r2SCAN on r2SCAN+rVV10 geometries gives a surface Hf atom (bonded to 4 F and 4 O; 2.2 Å below the adsorbate-free surface's top heavy atom) beside reacted AlHMe2 (split into CH3Al (on F) and CH4 (with no bond to the surface)) on fluorinated (-111) face of monoclinic-phase HfO2 carrying 18.3 fluorine atoms per square nanometer (surface concentration Γ = 0.76 nm⁻²) (remark: the surface is metastable, as it has a lower form; other products may be lower) an atoms-in-molecules (AIM) charge on Hf in the ground state of 2.74 e.